First-principles data

Task: estimate the DFT-PBEsol result for the (1 0 0) face of monoclinic Mg5ZnO6 (C2/m, #12) (19.0 Å slab).
Answer: ionization energy 4.97 eV